DFT results

HSE12s+SOC predicts that SrYAl4 (space group F-43m) has a calculated band gap of 0.00 eV.

HSE06 predicts that Ba₂TiS₂Te₂ (space group #139) has a calculated band gap of 0.00 eV.

LDA predicts that VNb₅N₆ (space group #189) has a calculated band gap of 0.00 eV.

r2SCAN+D3(BJ)-ATM gives ScTiB₄ (space group #191) (2:2 superlattice) a calculated band gap of 0.00 eV.